a bilayer of PtSSe (Se-Pt-S from the bottom) on GaS in AbbA CaB stacking, sites lettered from the bottom, anions in capitals, strained to a common lattice / r2SCAN+rVV10 (remark: not checked against measurements) / energy measured from the AbbA BcA stacking sequence: -5.74 meV per unit cell / spacing of the atomic planes bounding the van der Waals gap: 3.182 Å / dipole potential step (upper vacuum relative to lower vacuum): -788.6 mV / interlayer shear mode of rigid layers: 16.0 cm-1 / rigid-layer LBM frequency: 27.7 cm-1 / bottom-to-top interlayer electron transfer Δn: 1.27 ×10¹² cm⁻²
bilayer of SnSSe (S-Sn-Se from the bottom) on GaSe in AbbA AbC stacking, stacking order: bottom → top, anions: uppercase, in-plane lattices: strained to match / rev-vdW-DF2 (remark: not checked against measurements; sensitive to the choice of valence shells) / energy measured from the AbbA BcA stacking sequence: 81.94 meV per unit cell / spacing of the atomic planes bounding the van der Waals gap: 3.743 Å